Simulation summary

Q: What does r2SCAN-L give for cadmium at the gold position in triclinic intermetallic Au2Cu13 [#2] (1 in every 4 substituted)?
A: The density of states N(E) averaged over approximately EF ± 0.4 eV is 0.296 states/eV per atom.

Task: estimate the HSE03 result for germanium at the chromium position in cubic chromium mononitride (1 in every 16 substituted) (remark: not the ground state).
Answer: density of states N(E) averaged over approximately EF ± 0.4 eV 0.078 states/eV per atom, spin polarization near EF -18.71 %, cell spin magnetic moment 44.42 μ_B and largest single-site spin moment (m_max) 2.673 μ_B